Computed values

Compound; Case; Theory; Remark; Result
free-standing (100) slab of polar orthorhombic (Pca21) HfO2 with 6 cation layers; peroxide-type oxygen adsorption on both sides, 2 O per side per 25 Å² cell, polar c-axis; one-shot HSE06 on r2SCAN+rVV10 orbitals and geometries; "not checked against measurements; the bare film is only metastable"; "oxygen adsorption energy E_ads per adatom in the peroxo configuration, with respect to the clean film and O2 (exothermic if negative) 0.558 eV; change in ionization potential relative to the bare film (from the bulk VBM, averaged over both surfaces) 1.09 eV"
freestanding Hf0.5Zr0.5O2 membrane with (001) faces and 2 cation layers, derived from the monoclinic P21/c polymorph; interleaved Hf and Zr planes, each face modified by 2 replacement(s) of one O with 2 F per 27 Å² cell; one-shot HSE06 on r2SCAN+rVV10 orbitals and geometries; "not checked against measurements; the bare film is only metastable"; "E_sub per substitution of 2 F for one O on the pristine slab, using HF and producing H2O (negative when energetically favoured) -2.298 eV; change in ionization potential relative to the bare film (from the bulk VBM, averaged over both surfaces) 2.29 eV"
unsupported (111) nanosheet comprising 5 cationic layers of orthorhombic Pbcn-ZrO2; indexed with a = 5.0 Å, b = 5.6 Å, c = 5.2 Å, coverage of 4 H2O per 48 Å² on each surface; one-shot HSE06 on r2SCAN+rVV10 orbitals and geometries; "the same calculation in r2SCAN+rVV10 missed its lab check; the Pbcn crystal isn't quite a minimum; the bare film is only metastable"; adsorption energy per H2O relative to the bare film (negative if favorable) -1.098 eV